{"formula": "monoclinic ZrO₂", "case": "Sc_Zr, charge +1, spin 1, about C1 symmetry, nucleus: O with 2 Zr at 2.04 to 2.08 Å and 1 Sc at 2.17 Å, 2.57 Å from the atom with the most spin", "xc": "DD-PBE0 on HSE06 geometries", "remark": "a lower, rearranged state exists", "isotropic ¹⁷O hyperfine coupling a [MHz]": -6.94, "axial ¹⁷O hyperfine coupling b (A∥ = a + 2b) [MHz]": -7.58, "quadrupole coupling eQVzz/h of ¹⁷O [MHz]": -1.63, "net spin on the atom (in its Voronoi cell) [electrons]": 0.091}